Calculated properties

compound & space group & case & functional & remark & electron band mass [mₑ] & experimental value \\
\hline
Zn2STe & P-4m2, no. 115 & - & DFT-PBEsol & - & 0.12 & - \\
YSc2N3 & Cmcm & -0.75% uniaxial strain along [010] & DFT-PBE & - & 0.37 & - \\
LiInO2 & I41/amd & +2.4% biaxial strain in the (001) plane & RPBE & - & 0.29 & - \\
ZrCoBi & F-43m & +3% biaxial strain in the (110) plane & GLLB-SC & doubtful & 1.30 & - \\
IF3 & Cmc21, no. 36 & - & SCAN & - & 2.73 & - \\
β-V2Zn2O7 & - & - & PBE+U & - & 1.37 & - \\
YGa2AlN4 & Pm & - & rVV10 & - & 0.17 & - \\
La8N4Te3Se3 & Pm, no. 6 & - & DFT-PBE & - & 0.72 & - \\
ZnSiCl6 & P3, no. 143 & - & PBEsol+D3(BJ) & - & 1.18 & - \\
HgZn4Te5 & Imm2, no. 44 & - & GLLB-SC & - & 0.07 & - \\
Zn3Mg2SeTe4 & R3m, no. 160 & - & vdW-DF-cx & - & 0.13 & - \\
β-Si3N4 & - & -0.75% uniaxial strain along [0001] & PBE+D3 & - & 0.50 & Si3N4 (amorphous): electron mass = 0.5 m_e (film, approximate value) \\